{"compound": "Heusler SnHfRu2", "method": "r2SCAN", "cell volume per atom [Å³/atom]": 16}